First-principles data

We ran DFT-PBEsol on rhombohedral Sr2AgO2Br(11-20) (R-3m, no. 166) (8.0 Å film) and found that its electron affinity is 1.74 eV. When a neutral vacancy on the sulfur sublattice (VS) in a sheet of ordered GaTe0.5S0.5 (48-atom cell) is calculated with DFT (LDA) (remark: doubtful), the electron affinity is 4.30 eV. When a free-standing 2D crystal of monoclinic HfZrVS6 (Cm, no. 8) (2 layers) is calculated with r2SCAN+D3(BJ)-ATM, the electron affinity is 6.16 eV. When a (11-20) slab of rhombohedral strontium digermanide (SrGe2) (R-3m, no. 166) (8.2 Å film) is calculated with PBEsol+D3(BJ), the electron affinity is 2.95 eV.